a-Si3N4 slab terminated by NH2 (4.3 nm⁻²) and NH (4.3 nm⁻²), reaction N-H* + Mo(MeCp)(CO)2(NO) → N-Mo(CO)2(NO)* + MeCpH (Mo(MeCp)(CO)2(NO) = dicarbonyl(methylcyclopentadienyl)(nitrosyl)molybdenum) at a full inhibitor layer of acetic acid (bound by AcOH + NH2* → C2H3O2* + NH3; 4.3 per nm²), less one molecule per cell,, 1.16 nm² surface unit cell, gas-phase pressure of 10 Pa
functional: transition-state theory on r²SCAN+rVV10
remark: not checked against measurements; its edge-sharing tetrahedra may be unusually reactive; one patch of a glass that a learned potential made; the slab has a lower form; with estimated vibrations
log10 A (s⁻¹), reaction from the adsorbed state, 250 °C: 11.7
log10 of the first-order rate constant for reaction of the adsorbed species, in s⁻¹, at 250 °C: -9.2

amorphous HfO2 with 6.7 OH per 100 Å² of surface, reaction O-H* + HfI4 → O-HfI3* + HI at a full inhibitor layer of ethanol (bound by EtOH + OH* → C2H5O* + H2O; 5.9 per nm²), less one molecule per cell,, 1.19 nm² surface unit cell, gas-phase pressure of 10 Pa
functional: transition-state theory on r²SCAN+rVV10
remark: not checked against measurements; a lower path may exist; an unconfirmed saddle; one patch of a glass that a learned potential made; with estimated vibrations
log10 A (s⁻¹), reaction from the adsorbed state, 250 °C: 12.0
log10 of the first-order rate constant for reaction of the adsorbed species, in s⁻¹, at 250 °C: -0.7

clean W(110) surface, reaction Mo(C6H6)2 → Mo(C6H6)* + C6H6* at a full inhibitor layer of acetic acid (bound by AcOH → C2H3O2* + ½ H2; 7.4 per nm²), less one molecule per cell,, 1.48 nm² surface unit cell, gas-phase pressure of 10 Pa
functional: transition-state theory on r²SCAN+rVV10
remark: not checked against measurements; a lower path may exist; a surface atom is drawn up, over an unknown barrier; from a constrained structure, not a true saddle; the inhibitors move aside, over an unknown barrier; with estimated vibrations
log10 A (s⁻¹), reaction from the adsorbed state, 250 °C: 11.0
log10 of the first-order rate constant for reaction of the adsorbed species, in s⁻¹, at 250 °C: -72.1

clean Mo(110) surface, reaction Mo(CO)6 → Mo(CO)5* + CO* at a full inhibitor layer of HCOOH (bound by HCOOH → CHO2* + ½ H2; 7.2 per nm²), 1.54 nm² surface unit cell, gas-phase pressure of 10 Pa
functional: transition-state theory on r²SCAN+rVV10
remark: not checked against measurements; the inhibitors move aside, over an unknown barrier; with estimated vibrations
log10 A (s⁻¹), reaction from the adsorbed state, 250 °C: 9.0
log10 of the first-order rate constant for reaction of the adsorbed species, in s⁻¹, at 250 °C: -19.3

amorphous SiO2 with 4.1 OH per 100 Å² of surface, reaction O-H* + MoOCl4 → O-MoOCl3* + HCl at a full inhibitor layer of ethanol (bound by EtOH + OH* → C2H5O* + H2O; 3.4 per nm²), 1.45 nm² surface unit cell, gas-phase pressure of 10 Pa
functional: transition-state theory on r²SCAN+rVV10
remark: not checked against measurements; one patch of a glass that a learned potential made; the slab has a lower form; with estimated vibrations
log10 A (s⁻¹), reaction from the adsorbed state, 400 °C: 11.7
log10 of the first-order rate constant for reaction of the adsorbed species, in s⁻¹, at 400 °C: -1.1

clean Cu(111) surface, reaction HfCpCl3 → Hf(C5H5)Cl2* + Cl* (HfCpCl3 = trichloro(cyclopentadienyl)hafnium) at a full inhibitor layer of butanethiol (bound by BuSH → C4H9S* + ½ H2; 6.1 per nm²), less one molecule per cell,, 1.48 nm² surface unit cell, gas-phase pressure of 10 Pa
functional: transition-state theory on r²SCAN+rVV10
remark: not checked against measurements; with estimated vibrations
log10 A (s⁻¹), reaction from the adsorbed state, 250 °C: 12.7
log10 of the first-order rate constant for reaction of the adsorbed species, in s⁻¹, at 250 °C: -10.9

amorphous Al2O3 with 7.2 OH per nm², reaction [C4H12NSi]* + Mo(C6H6)2 → [C4H12NSi]Mo(C6H6)* + C6H6 at a full inhibitor layer of bis(dimethylamino)dimethylsilane (bound by SiMe2(NMe2)2 + H* → SiC4H12N* + C2H7N; 1.8 per nm²), less one molecule per cell,, 1.11 nm² cell, gas at 10 Pa
functional: transition-state theory on r²SCAN+rVV10
remark: not checked against measurements; an unconfirmed saddle; one patch of a glass that a learned potential made; the slab has a lower form; with estimated vibrations
log10 A (s⁻¹), reaction from the adsorbed state, 250 °C: 13.5
log10 of the first-order rate constant for reaction of the adsorbed species, in s⁻¹, at 250 °C: -15.1

bare (100) face of TiN, reaction [C6H6N]* + Mo(PhEt)2 → [C6H6N]Mo(PhEt)* + PhEt (Mo(PhEt)2 = bis(ethylbenzene)molybdenum) at a full inhibitor layer of aniline (bound by aniline → C6H6N* + ½ H2; 4.5 per nm²), 1.78 nm² surface unit cell, gas-phase pressure of 10 Pa
functional: transition-state theory on r²SCAN+rVV10
remark: not checked against measurements; from a constrained structure, not a true saddle; with estimated vibrations
log10 A (s⁻¹), reaction from the adsorbed state, 250 °C: 12.8
log10 of the first-order rate constant for reaction of the adsorbed species, in s⁻¹, at 250 °C: -46.3

clean Ru(0001) surface, reaction [C6H17N2Si]* + Ti(NMe2)4 → NMe2* + [C6H17N2Si]Ti(NMe2)3* (Ti(NMe2)4 = tetrakis(dimethylamido)titanium) at a full inhibitor layer of bis(dimethylamino)dimethylsilane (bound by SiMe2(NMe2)2 → SiC6H17N2* + ½ H2; 1.9 per nm²), 1.57 nm² surface unit cell, gas-phase pressure of 10 Pa
functional: transition-state theory on r²SCAN+rVV10
remark: not checked against measurements; from a constrained structure, not a true saddle; with estimated vibrations
log10 A (s⁻¹), reaction from the adsorbed state, 250 °C: 8.1
log10 of the first-order rate constant for reaction of the adsorbed species, in s⁻¹, at 250 °C: -19.1